film of Al(100) on LaOF(001), lattice match 3 | r2SCAN+rVV10 | shortest nearest-neighbour distance across the interface: 1.86 Å | interfacial dipole energy: 1.04 eV
film of Pt(111) on HfS3(001) | r2SCAN+rVV10 | shortest nearest-neighbour distance across the interface: 2.29 Å | interfacial dipole energy: 0.813 eV
film of Nb3Se4(10-10) on InGaAs2(100) [zincblende (110)] | r2SCAN+rVV10 | shortest nearest-neighbour distance across the interface: 2.55 Å | interfacial dipole energy: -0.871 eV
film of Au(100) on BaCeO3(010) | r2SCAN+rVV10 | shortest nearest-neighbour distance across the interface: 2.22 Å | interfacial dipole energy: 2.08 eV
film of TaRu(101) on SrBi2O4(100) | r2SCAN+rVV10 | shortest nearest-neighbour distance across the interface: 1.98 Å | interfacial dipole energy: 2.31 eV
P-6m2 NbN(10-10) on I41/amd TbPO4(100) | r2SCAN+rVV10 | shortest nearest-neighbour distance across the interface: 2.28 Å | interfacial dipole energy: 0.268 eV
Fm-3m Al(111) on Pnma Ca2Sn(100) | r2SCAN+rVV10 | shortest nearest-neighbour distance across the interface: 2.81 Å | interfacial dipole energy: 1.70 eV
P63/mmc Tc(0001) on Pnma Li3PO4(100) | r2SCAN+rVV10 | shortest nearest-neighbour distance across the interface: 2.36 Å | interfacial dipole energy: 1.79 eV
film of Mg3NF3(100) on tetragonal PbTiO3(210) | r2SCAN+rVV10 | shortest nearest-neighbour distance across the interface: 1.93 Å | interfacial dipole energy: -0.218 eV
film of Ba2ZnSb2(010) on trigonal SiO2(01-11) | r2SCAN+rVV10 | shortest nearest-neighbour distance across the interface: 2.37 Å
Fm-3m Ag(100) on Pm-3m Mg3NF3(100) | r2SCAN+rVV10 | shortest nearest-neighbour distance across the interface: 2.45 Å | interfacial dipole energy: 1.28 eV
film of TiGa3(001) on TmOI(001) | r2SCAN+rVV10 | shortest nearest-neighbour distance across the interface: 2.97 Å | interfacial dipole energy: 1.00 eV
Fm-3m Pd(111) on R-3m Bi2Se3(0001) | r2SCAN+rVV10 | shortest nearest-neighbour distance across the interface: 2.38 Å | interfacial dipole energy: 0.280 eV
film of Pt(111) on AgCd2GaS4(100) | r2SCAN+rVV10 | shortest nearest-neighbour distance across the interface: 2.31 Å | interfacial dipole energy: 0.515 eV
film of TaC(100) on AgYTe2(001) | r2SCAN+rVV10 | shortest nearest-neighbour distance across the interface: 2.88 Å | interfacial dipole energy: -0.505 eV
film of W2C(010) on CaGeN2(100) | r2SCAN+rVV10 | shortest nearest-neighbour distance across the interface: 1.44 Å | interfacial dipole energy: 1.24 eV